Simulation summary

phosphenic fluoride [P2_12_12_1], mobile electrons | r2SCAN+SOC | thermoelectric power (TEP) at 900 K with doping of 1e+18 per cubic centimetre -569 uV/K | thermoelectric power (TEP) at 900 K with doping of 1e+19 per cubic centimetre -372 uV/K | thermoelectric power (TEP) at 900 K with doping of 1e+20 per cubic centimetre -185 uV/K
SiP [R-3m], holes | r2SCAN+SOC (remark: The undoped crystal's own electrons and holes change the coefficient by 10 μV/K or more up to 10¹⁸ per cm³ at 600 K and up to 10¹⁹ at 900 K, and the second set's often at heavier doping and lower temperature too. Those values hang on the gap, and on giving electrons and holes the same relaxation time. r2SCAN usually makes a gap too narrow. HSE06 gives these bands a gap of 1.09 eV) | thermoelectric power (TEP) at 900 K with doping of 1e+18 per cubic centimetre 73 uV/K | thermoelectric power (TEP) at 900 K with doping of 1e+19 per cubic centimetre 350 uV/K | thermoelectric power (TEP) at 900 K with doping of 1e+20 per cubic centimetre 190 uV/K
Al2Sr3As4 [C2/c], holes | r2SCAN+SOC | thermoelectric power (TEP) at 900 K with doping of 1e+18 per cubic centimetre 560 uV/K | thermoelectric power (TEP) at 900 K with doping of 1e+19 per cubic centimetre 363 uV/K | thermoelectric power (TEP) at 900 K with doping of 1e+20 per cubic centimetre 181 uV/K | thermoelectric power (TEP) at 900 K with doping of 1e+21 per cubic centimetre 59 uV/K
TaSbO4 [Pnna], electrons | r2SCAN+SOC | thermoelectric power (TEP) at 900 K with doping of 1e+18 per cubic centimetre -786 uV/K | thermoelectric power (TEP) at 900 K with doping of 1e+19 per cubic centimetre -588 uV/K | thermoelectric power (TEP) at 900 K with doping of 1e+20 per cubic centimetre -390 uV/K | thermoelectric power (TEP) at 900 K with doping of 1e+21 per cubic centimetre -195 uV/K